First-principles data

Crystal & Space group & System & Method & Calculated electronic band gap [eV] & expt. \\
\hline
phosphonium bromide & P4/nmm, no. 129 & two-dimensional (2D) nanosheet, 1 layer & HSE06+D3 & 5.43 & - \\
Hf3RuZn2 & P4/mmm, no. 123 & (110) surface plane, 4.6 Å film & r2SCAN & 0.00 & - \\
Na2ZnCuF6 & Amm2, no. 38 & - & optPBE-vdW & 0.00 & - \\
CaCuSb & P63/mmc & (11-20) surface, 4.4 Å film & HSE03+SOC & 1.43 & - \\
Zr4NbC4 & I4/m & - & PBEsol & 0.00 & - \\
Ti3RuPd4 & P4/mmm & (110) surface, 9.0 Å film & HSE06 & 0.00 & - \\
matlockite-type BaFCl & - & - & HSE06 & 6.75 & - \\
Nb3W4Mo & P4mm & (110) surface, 4.5 Å film & PBEsol & 0.00 & - \\
Ba4SO3 & Cmce, no. 64 & - & HSEsol & 3.09 & - \\
GdP5 & P21/m, no. 11 & - & HSE06 & 0.38 & - \\
LaIr2Al2 & P4/nmm, no. 129 & (100) surface plane, 10.7 Å film & optB88-vdW & 0.00 & - \\
Nb3VO10 & Pm & - & r²SCAN+rVV10 & 1.99 & - \\
ordered AgGaS0.5Se1.5 & C2, no. 5 & (100) surface plane, 10.9 Å film & HSE06 & 2.31 & - \\
Heusler UNi2In & - & - & HSE12s & 0.00 & band gap 0 eV (MnCu2Al type, a metal, no gap) \\
Co2AuCu3Sn6 & P312, no. 149 & (11-20) surface plane, 3.5 Å film & r2SCAN & 0.00 & - \\
SrPb2O2Cl2 & C2/m & sheet, 3 layers & HSE06 & 3.57 & - \\